GGA-PBEsol predicts that In3GaAs3Sb (R3m) has a cell volume per atom of 28.3 A^3/atom.

PET-OMat-S (machine-learned potential) gives Zr3NbSi2C2 (P3m1, trigonal) a formation energy of -0.75 eV per atom.